Computed values

We ran r²SCAN on K2PbSnTe4 (potassium lead tin telluride) (space group I-42m) and found that its density is 5.14 g/cm³, its energy above competing phases is 9 meV/atom and its cohesive energy is 2.86 eV/atom.